crystal, system, method, effective CN of Hf, "d_mean(Hf), bond length [Å]", effective CN of O, "d_mean(O), bond length [Å]"
monoclinic (P21/c) HfO2, "clamped to the polar phase's (001) plane at -1% biaxial strain, in its own lowest orientation", r²SCAN+rVV10, 6.7, 2.116, 3.4, 2.116